DFT results

| crystal | system | method | remark | change in energy once the other metal atoms can change sites [eV] |
|---|---|---|---|---|
| CrF₃(011̄2) at its fivefold site | vacancy left by removing a top Cr atom (originally bonded to 5 F) and 3 F, simulation cell with a 1.27 nm² cross-section parallel to the surface | HSE06-D3(BJ)//r²SCAN+rVV10 | not checked against measurements; includes a rearrangement of the surface | -0.53 |